First-principles data

Formula  System  Theory  Remark  Desorption energy of the volatile etch product [eV]
F-terminated m-HfO2(-111) (18.3 F nm⁻²)  reaction Hf(OCH3)4* → Hf vacancy + Hf(OCH3)4(g) at a top Hf atom (originally bonded to 6 F; already out on the surface, 6.3 Å from its lattice site), for a reconstructed variant of the surface, lateral cell area 1.31 nm²  ωB97M-V//r2SCAN+rVV10  not checked against measurements; includes a rearrangement of the surface; the surface has many rebuilt forms, and lower ones may exist; the surface is metastable, as it has a lower form  3.83
α-AlF3 (11-20)  reaction AlBr* + 2 F* → Al vacancy + AlF2Br(g) at a top Al atom (originally bonded to 5 F), 1.39 nm² supercell  ωB97M-V//r2SCAN+rVV10  not checked against measurements  4.04